Simulation summary

Ga1 Pt1, (110)-oriented film, roughly 10 angstroms thick by PBE → DOS within ~0.2 eV of E<sub>F</sub> 0.368 states/eV per atom
C7 Si6 Ti1 (R3m, No. 160), Al substitutional on Si (Al<sub>Si</sub>) (site 6 of 6), with 16.7% aluminum by PBEsol (remark: doubtful) → net spin magnetic moment per cell 0.291 μ_B, max. atomic spin moment m<sub>s</sub> 0.123 μ_B
Mn1 O4 V1 (Cmmm, No. 65), Ti substitutional on vanadium (Ti<sub>V</sub>), with 25% titanium by PBEsol → net spin magnetic moment per cell 12.99 μ_B, max. atomic spin moment m<sub>s</sub> 2.343 μ_B
Cd1 Ni1 Pt2 (C2/m, No. 12) by LDA → DOS within ~0.2 eV of E<sub>F</sub> 0.968 states/eV per atom, Fermi velocity averaged over the Fermi surface 3.364 10⁵ m/s
tetragonal BaSnF4, 2D slab, layer number N = 1 by LDA → ionisation energy 5.68 eV
monoclinic HfO<sub>2</sub>, neutral O vacancy (V<sub>O</sub>) (4-fold site), 24-atom supercell, Hf-rich conditions by PBE → defect formation enthalpy ΔH<sub>f</sub> 0.99 eV
Mo3 S5 Se1 (Cm, No. 8) by PBE+D3(BJ) → average spacing between adjacent layers 6.056 Å
Hf3Zr2N5 (R-3m), neutral O interstitial, 40-atom cell, from the pure elements by r2SCAN+rVV10 (remark: doubtful: it includes the strain energy of another functional's geometry) → defect formation enthalpy ΔH<sub>f</sub> -0.80 eV